According to DFT (r2SCAN), Ba2AuIn3 in Cm has a lattice parameter a of 11.91 Å, a b-axis length of 5.067 Å, a c lattice constant of 8.382 Å, a density of 7.253 g/cc, an average nearest-neighbour interatomic distance of 3.127 Å and a β (conventional cell) of 132.4 degrees. According to DFT (PBEsol), In2Al3As5 in I-4m2, #119 (remark: without LO-TO splitting) has an ω_max(Γ) of 365 cm^-1.